Calculated properties

## Li2CdBr4 (Pmn2_1)
r2SCAN, of the electrons alone, at long wavelengths results
Δn: 0.012
optical index n: 1.744

## BaPdS2 (Cmcm)
r2SCAN, of the electrons alone, at long wavelengths results
Δn: 0.684
optical index n: 2.654

## ScOCl (Pmmn)
r2SCAN, of the electrons alone, at long wavelengths results
Δn: 0.188
optical index n: 1.853

## Na3PaTe4 (Cmmm)
r2SCAN, of the electrons alone, at long wavelengths results
Δn: 0.488
optical index n: 2.625

## beta-Mg2P2O7
r2SCAN, of the electrons alone, at long wavelengths results
Δn: 0.033
optical index n: 1.625
observed: Mg2P2O7 (monoclinic, P21/c): refractive index = 1.604 (at 589 nm, anisotropic crystal)

## CdAlF5 (Immm)
r2SCAN, of the electrons alone, at long wavelengths results
Δn: 0.025
optical index n: 1.448

## AgBiTi2O6 (R3)
HSE06, of the electrons alone, at long wavelengths results
Δn: 0.229
optical index n: 2.400

## AgGaGeSe4 (I-4)
r2SCAN, of the electrons alone, at long wavelengths results
Δn: 0.023
optical index n: 2.695